Simulation summary

La₂CoRuO₆ in R3̄ | r2SCAN+U | formation energy -2.59 eV/atom
CH₃SCl₅ in P1̄ | r2SCAN+D4 | formation energy -0.35 eV/atom